Crystal  Space group  System  Theory  Remark  Result
AlInGaAs3  Cc  -  DFT-r2SCAN  -  density 4.921 g/cm3; nearest-neighbor distance averaged over all atoms 2.481 Å; cell length a 7.116 Å; b-axis lattice constant 12.34 Å; c-axis length 7.112 Å; β (conventional cell) 109.4 degrees
wurtzite AlP  P63mc  (11-20) surface, 11.7 Å film  PBE+rVV10L  doubtful: it includes the strain energy of another functional's geometry  surface energy 0.96 J m⁻²
Cd4SeSTe2  Pm  -  DFT-PBE  doubtful: it includes the strain energy of another functional's geometry  E_mix (ref. Cd2STe and Cd2SeTe, both P3m1) -0.046 meV per atom
Al2B3N2P3  Cm  -  DFT-PBEsol  -  DOS near E_F (about ±0.4 eV) 0.125 states/eV per atom